Calculated properties

amorphous In-Ga-O with In:Ga = 1:5, O atom (bonded to 3 Ga; 3.28 Å from the defect) at interstitial H (charge -1; as H on metal; nearest metals Ga at 1.6 Å, In at 2.5 Å, Ga at 3.0 Å, Ga at 3.2 Å and Ga at 3.5 Å) | HSE06 on r²SCAN geometries (remark: such values missed their lab check; a learned potential made the glass; usually not the lowest form at this charge) | NQCC C_Q for ¹⁷O 4.98 MHz
melt-quenched amorphous InGaZnO4 (quench rate 270 K/ps), O atom (bonded to 2 In and 1 Ga; 3.09 Å from the defect) at an O vacancy (charge +2; the missing O was bonded to 2 In and 2 Zn; nearest metals In at 2.2 Å, In at 2.4 Å, Zn at 2.7 Å, Zn at 2.9 Å and Zn at 3.1 Å) | LAK on r²SCAN geometries (remark: such values missed their lab check; a learned potential made the glass) | NQCC C_Q for ¹⁷O 5.11 MHz
a-In–Ga–Zn–O with cation ratio In:Ga:Zn = 1:1:2, O atom (bonded to 1 In and 2 Ga at 1.87 to 2.09 Å), sample 3, generated by quenching, no defect introduced | LAK on r²SCAN geometries (remark: such values missed their lab check; a learned potential made the glass) | NQCC C_Q for ¹⁷O 3.49 MHz
a-In–Ga–Zn–O with cation ratio In:Ga:Zn = 10:1:1, O atom (bonded to 3 In and 1 Ga; 2.86 Å from the defect) at an O vacancy holding one H (charge +1; as H on metal; the missing O was bonded to 4 In; nearest metals In at 2.0 Å, In at 2.3 Å, In at 2.6 Å, In at 2.7 Å and Ga at 3.4 Å) | DFT (r2SCAN) (remark: such values missed their lab check; a learned potential made the glass) | NQCC C_Q for ¹⁷O 1.24 MHz | η_Q 0.67
a-In–Ga–Zn–O with cation ratio In:Ga:Zn = 1:1:4, O atom (neighbours Zn at 1.93 Å (which has 2 O), Zn at 2.05 Å (4 O), In at 2.14 Å (5 O), In at 2.15 Å (5 O); 3.14 Å from the defect) at an O vacancy (charge 0; the missing O was bonded to 1 In and 3 Zn; nearest metals Zn at 1.5 Å, Zn at 1.7 Å, Zn at 1.8 Å, In at 2.3 Å and Zn at 3.3 Å) | LAK on r²SCAN geometries (remark: such values missed their lab check; a learned potential made the glass) | NQCC C_Q for ¹⁷O -3.03 MHz | η_Q 0.56
a-In–Ga–Zn–O with cation ratio In:Ga:Zn = 3:1:2, O atom (bonded to 3 In and 1 Zn at 2.13 to 2.22 Å), sample 7, generated by quenching, no defect introduced | HSE06 on r²SCAN geometries (remark: such values missed their lab check; a learned potential made the glass) | NQCC C_Q for ¹⁷O 4.37 MHz
amorphous Ga2O3, O atom (bonded to 3 Ga at 1.84 to 1.97 Å), defect-free, quenched sample 3 | r²SCAN with semicore states (remark: such values missed their lab check; a learned potential made the glass) | NQCC C_Q for ¹⁷O 5.61 MHz
amorphous In-Zn-O with In:Zn = 1:1, O atom (bonded to 3 In and 1 Zn; 3.40 Å from the defect) at interstitial H (charge -1; as a hydroxyl; nearest metals In at 2.6 Å, In at 2.6 Å, Zn at 2.7 Å, In at 2.7 Å and In at 2.9 Å) | LAK on r²SCAN geometries (remark: such values missed their lab check; a learned potential made the glass; it may ionize in a larger cell; metals trap two of the electrons, and in HSE06 such forms are almost never as stable as charge +1) | NQCC C_Q for ¹⁷O -1.61 MHz
amorphous In-Ga-Zn oxide (In:Ga:Zn = 4:1:1), O atom (bonded to 2 In and 1 Ga; 2.96 Å from the defect) at interstitial H (charge -1; as H on metal; nearest metals In at 1.8 Å, In at 2.1 Å, Zn at 2.2 Å, Zn at 2.8 Å and Ga at 3.0 Å) | DFT (r2SCAN) (remark: such values missed their lab check; a learned potential made the glass; the structure isn't a minimum in HSE06; usually not the lowest form at this charge) | NQCC C_Q for ¹⁷O 5.08 MHz | η_Q 0.36
a-In–Ga–Zn–O with cation ratio In:Ga:Zn = 1:3:2, O atom (bonded to 2 Ga and 1 Zn; 2.47 Å from the defect) at an O vacancy holding one H (charge -1; as H on metal; the missing O was bonded to 2 In and 1 Ga; nearest metals Ga at 1.8 Å, In at 1.8 Å, In at 2.0 Å, Ga at 3.2 Å and Ga at 3.2 Å) | HSE06 on r²SCAN geometries (remark: such values missed their lab check; a learned potential made the glass; it may ionize in a larger cell; metals trap two of the electrons, and in HSE06 such forms are almost never as stable as charge +1) | NQCC C_Q for ¹⁷O 5.76 MHz
a-In–Ga–Zn–O with cation ratio In:Ga:Zn = 2:3:1, O atom (bonded to 1 In, 1 Ga and 1 Zn; 3.45 Å from the defect) at interstitial H (charge +1; as a hydroxyl; nearest metals In at 2.7 Å, In at 2.8 Å, In at 2.9 Å, In at 2.9 Å and In at 3.0 Å) | DFT (r2SCAN) (remark: such values missed their lab check; a learned potential made the glass) | NQCC C_Q for ¹⁷O 5.30 MHz | η_Q 0.60
amorphous In-Ga-O with In:Ga = 1:1, O atom (bonded to 1 In and 2 Ga; 3.63 Å from the defect) at interstitial H (charge -1; as H on metal; nearest metals In at 1.7 Å, In at 2.0 Å, Ga at 3.2 Å, Ga at 3.5 Å and In at 3.5 Å) | LAK on r²SCAN geometries (remark: such values missed their lab check; a learned potential made the glass; usually not the lowest form at this charge; includes a lasting rearrangement of the glass) | NQCC C_Q for ¹⁷O 4.56 MHz